| crystal | symmetry | system | functional | remark | result |
|---|---|---|---|---|---|
| bare TiN(100) surface | - | MoCl5 adsorbed on a full inhibitor layer of 1,3-dimethylimidazol-2-ylidene (bound by IMe → C5H7N2* + ½ H2; 3.4 per nm²), 1.78 nm² slab cell, gas phase at 10 Pa | transition-state theory on rev-vdW-DF2//r2SCAN+rVV10 | not checked against measurements; with estimated vibrations | log10 θ$_{mol}$,eq (fractional, non-reactive) at 400 °C 0.0 |
| amorphous In-Ga oxide (In:Ga = 1:1) | - | O atom (bonded to 1 In and 2 Ga; 2.71 Å from the defect) at an O vacancy holding one H (charge +1; as H on metal; the missing O was bonded to 1 In and 2 Ga; nearest metals Ga at 1.7 Å, In at 2.2 Å, Ga at 2.8 Å, In at 3.4 Å and Ga at 3.6 Å) | r2SCAN | such values missed their lab check; a learned potential made the glass; includes a lasting rearrangement of the glass | electric quadrupole coupling constant C_Q of the O-17 nucleus 4.54 MHz; quadrupolar asymmetry 0.45 |
| a-InGaZnO (In:Ga:Zn = 2:1:2) | - | O atom (bonded to 2 In and 2 Zn; 3.43 Å from the defect) at an O vacancy holding one H (charge -1; as H on metal; the missing O was bonded to 3 In and 1 Ga; nearest metals Ga at 1.6 Å, In at 2.2 Å, In at 2.4 Å, In at 2.5 Å and Ga at 3.4 Å) | r2SCAN | not checked against measurements; a learned potential made the glass; the structure isn't a minimum in HSE06; it may ionize in a larger cell; metals trap two of the electrons, and in HSE06 such forms are almost never as stable as charge +1; without the cell's charged background, about 0.2 eV higher per unit of positive charge; with the core hole its sign may differ | initial-state contribution to the O 1s binding energy shift from the average over O atoms in the defect-free film 0.20 eV; initial-state O 1s core-level shift (CLS) from the same atom's binding energy in the pristine structure 0.06 eV |
| O_ad on Cp/Rh(211) with a Cp surface density of 1.7 nm⁻² | - | in-plane cell area 1.78 nm² | r2SCAN+rVV10//rev-vdW-DF2 | the same calculation in rev-vdW-DF2 missed its lab check on clean surfaces; the search may have missed a lower arrangement of the layer; the slab's lower magnetic state isn't used; the clean surface's cell may differ in width | E$_{ads}$ − E$_{ads}$(clean surface), positive if weaker -0.08 eV |
| gaseous P4 | - | name: tetraphosphorus | binary-encounter-Bethe (BEB) theory on Hartree-Fock orbitals with an ωB97M-V threshold | not checked against measurements | total electron ionization cross section at 10 eV 0.202 Å²; total electron ionization cross section at 12 eV 1.73 Å²; total electron ionization cross section at 15 eV 4.51 Å²; total electron ionization cross section at 20 eV 7.95 Å²; total electron ionization cross section at 30 eV 12.1 Å²; total electron ionization cross section at 50 eV 14.4 Å² |
| C$_{2}$H$_{6}$* dissociation to 2 CH$_{3}$* on the Co/Si termination of CoSi$_{2}$(110) | - | - | r2SCAN+rVV10//rev-vdW-DF2 | the same calculation in rev-vdW-DF2 missed its lab check | activation energy (E$_{a}$) relative to the adsorbed reactant state 2.49 eV; TS energy vs. gas-phase reactant 2.18 eV |
| Ir | Fm-3m | free-standing (111) nanofilm (thickness 1.11 nm), 5-atomic-layer slab, ordered O adsorption on the top side at a coverage of 7.8 × 10¹⁴ atoms/cm² | PBEsol on rescaled r2SCAN geometries | - | density of states at the Fermi energy per conductor atom 1.14 states/(eV atom) |
| Si-terminated fluorite CoSi2(111) / 3 atomic planes of Ta-terminated rock-salt TaN(111) / Si-terminated fluorite CoSi2(111) junction | - | bottom-to-top order, 9:13:9 commensurate interface supercell (surface cells per layer), max. strain 0.4%, layer-to-layer twist of close-packed rows 14°, then 14°, top and bottom electrodes aligned | LAK + Landauer transport | the same calculation in r2SCAN missed its lab check on sharp joins of pure metals; an idealized interface | specific resistance 3.01 fΩ m²; average reflection probability R 71.1 %; area-normalized Landauer conductance 0.2361 ×10¹⁵ S/m² |
| Zr-substituted InGaZnO$_{4}$ (R3m, 25% of the Zn sublattice, 3.1×10²¹ cm⁻³) | - | crystal with separate Ga and Zn layers, neutral dopants in a periodic supercell, undoped r2SCAN lattice parameters, without SOC | r2SCAN | the same calculation in HSE06 missed its lab check | free-carrier optical mass for light polarised along c (rigid-band host, equal electron concentration) 1.07 m₀; conductivity effective mass perpendicular to c (pristine host, rigid-band model, same electron density) 0.707 m₀ |
| Ru(0001) surface with a 1/4 ML p(2×2) oxygen adlayer in hcp hollow sites | - | C atom (in C3H9Si; bonded to 3 H and Si; one of 3 alike) of the adsorbed product of the step SiMe3(NMe2) → SiMe3* + NMe2*, adsorbed at an areal density of 0.99/nm² | PBEsol ΔSCF on r2SCAN+rVV10 geometries | its lab check passed, but had no case like this; the product may have lower forms; the hole is probably overscreened in this small cell | C 1s core-level binding energy relative to E$_{F}$ (calibrated against one experimental peak) 284.13 eV |
| CaAl$_{4}$ | I4/mmm | antisite mixing between the sublattices, S$_{LRO}$ = 0.00, versus 1 for the ordered crystal and 0 for random site occupancy | PBEsol | the lattice partly rebuilt itself on relaxing; a cell changed shape, which a film might not allow | typical Ca–Ca nearest-neighbor distance 3.63 Å; typical distance d(Ca–Al) to the closest Al atom 3.06 Å; typical Al–Al nearest-neighbor distance 2.67 Å |
| clean Si0.75Ge0.25(001)-2×1 | - | band of the antisymmetric deformation of SiH3 bonded to Si (2 modes per cell) at the reacting site after the step SiH4(g) → SiH3* + H* (at the two atoms of one dimer (bare Si and bare Si)), in-plane cell area of 2.4 nm² | r2SCAN+rVV10 | the product may have lower forms | intensity-weighted mean harmonic frequency 933 cm-1; ν̃_harm with H replaced by ²H 669 cm-1 |
| substitutional Sb at a Si dangling-bond site back-bonded to three N atoms near the SiO$_{2}$/Si$_{3}$N$_{4}$ interface | - | z = 2.0 Å into amorphous Si$_{3}$N$_{4}$, with z = 0 at interface 1 | HSE06 | one site in one model; the glass itself may hold the carrier; the defect moves or rebonds away from this site; this method missed its lab check | thermodynamic transition level ε(0/-2) relative to the valence band maximum of amorphous Si$_{3}$N$_{4}$ 3.74 eV |
| H-covered Ge(001)-2×1, strained by −3.0% in its plane | - | reaction H* + H* → H2(g) (recombinative desorption) at the two atoms of one dimer (Ge-H and Ge-H), A = 2.41 nm² per surface cell | rev-vdW-DF2//r2SCAN+rVV10 | not checked against measurements | reaction energy with products at infinite separation 0.94 eV; ΔE$_{r}$ to the adsorbed product state, prior to desorption 0.88 eV; desorption energy of the gaseous product 0.06 eV |
| water attack facilitated by HF(aq) on the SiN_x model cluster SiF$_{3}$-N(SiH$_{3}$)$_{2}$ with rupture of the Si–N bond | - | 1 M etchant, 3 more waters treated explicitly, associative channel | LC-ωPBE-D3(BJ)/SMD//B3LYP-D4 | this method missed its lab check; the change with temperature is unreliable; a structure keeps a stray imaginary mode; ωB97M-V's Si-N barriers are far below those from measured etch rates | log10(k$_{Eyring}$/s⁻¹) per bond at 80 °C with 1 mol/L etchant 2.2 |
| Pca2_1 Hf$_{0.5}$Zr$_{0.5}$O$_{2}$:Ca with 3.12% Ca on the cation sublattice and 1.56% compensating plus 1.56% uncompensated V_O on the O sublattice | - | stress-free, one SQS (Zr$_{16}$Hf$_{15}$CaO$_{62}$), homogeneous switching, polar layers become spacers and spacers become polar | r2SCAN+rVV10 | this method missed its lab check; real films switch at far lower fields | intrinsic coercive field from max. dE/dP along the path, forward switching 9.4 MV/cm; intrinsic switching field from the maximum slope of the energy path, backward 8.4 MV/cm |
| H-passivated Si(100)-2×1 surface made up of H–Si–Si–H dimers | - | band of the rock of CH3 bonded to Si (mixed with the antisymmetric Si-C stretch of CH3 bonded to Si; the 2nd highest in wavenumber of 3 such; 2 modes per cell) at the reacting site after the step Si-H* + SiMe3Cl → Si-SiMe3* + HCl, in-plane cell area of 1.2 nm² | rev-vdW-DF2 | the product may have lower forms | intensity-weighted mean harmonic frequency 730 cm-1 |
| cleavage of the Si–Ge bond by aqueous F⁻ in the Si(SiH$_{3}$)$_{2}$(OH)-GeH$_{3}$ cluster model of SiGe | - | 1 M etchant, 3 more waters treated explicitly, associative channel | ωB97M-V/SMD//B3LYP-D4 | this method missed its lab check; no saddle was found, so a constrained structure stands in for it | electronic energy ΔE of the second TS (rupture of the Si–Ge bond) measured from the separated reactants -6.3 kJ/mol |
| alpha-quartz SiO2 | P3221 | interstitial Cu, charge +2, spin 1/2, about C1 symmetry, nucleus: Cu with 4 O at 1.89 to 2.26 Å, part of the defect and with the most spin | PBEsol on HSE06 geometries | transition-metal guests' couplings missed their lab check; much of the isotropic part may be the PAW potential's error; the orbital term is left out, and may be large | A$_{iso}$(⁶³Cu) 206 MHz |
| pair of neutral Mn and Bi atoms in vacuum | - | lowest-energy electronic solution found, vs. two non-interacting atoms | scalar-relativistic Hartree-Fock | not checked against measurements; lacks spin-orbit coupling, which matters here | two-body interaction energy at 1.6 Å separation 20.98 eV; two-body interaction energy at 1.8 Å separation 10.40 eV; two-body interaction energy at 2 Å separation 4.991 eV; two-body interaction energy at 2.2 Å separation 2.363 eV; two-body interaction energy at 2.4 Å separation 0.935 eV |
| the gas-phase reaction Hf(N(CH3)2)3Cp + SiH3NHSiH3 → Hf(N(SiH3)2)(N(CH3)2)3 + CpH | - | second reactant: a molecular model of an imide bridge; surface modeled: silicon nitride | transition-state theory with Eckart tunneling on ωB97M-V//ωB97X-D3(BJ) | not checked against measurements | log10(k$_{∞}$/cm³ molecule⁻¹ s⁻¹) at 100 °C -31.3; log10(k$_{∞}$/cm³ molecule⁻¹ s⁻¹) at 200 °C -28.3; log10(k$_{∞}$/cm³ molecule⁻¹ s⁻¹) at 300 °C -26.3; log10(k$_{∞}$/cm³ molecule⁻¹ s⁻¹) at 400 °C -24.7 |
| bare RuAl(110) surface | - | surface Al atom (bonded to 6 Ru and 3 Al, and to Sn of the adsorbate; 0.1 Å below the adsorbate-free surface's top heavy atom; one of 2 alike) beside intact adsorbed Sn(NMe2)4, adsorbed at an areal density of 1.00/nm² | PBEsol ΔSCF on r2SCAN+rVV10 geometries | its lab check passed, but had no case like this; partly dissociated, with a bond stretched by over 18%; its calibration, in a metal, may not carry over; at best metastable, as a reacted form is lower | Al 2p3/2 core-level binding energy relative to E$_{F}$ (calibrated against one experimental peak) 71.82 eV |
| CoSi | P213 | free-standing 1.21 nm diameter [100] nanowire, 48 atoms per repeat, as Co24Si24 | r2SCAN | magnetic here, unlike the bulk, perhaps spuriously | mean relative bond-length change Δd/d$_{0}$ on relaxing the ideal bulk-truncated structure -0.7 %; greatest width of the nanowire between atomic centres 11.3 Å |
| oxygen vacancy in amorphous InGaZnO$_{4}$ | - | mean over samples, Fermi level at the conduction band minimum, against ½O$_{2}$ | HISS | a learned potential made the glass; not checked against measurements | defect formation energy at the lowest-energy site, q = +2 3.02 eV; defect formation energy at the lowest-energy site, q = 0 2.82 eV |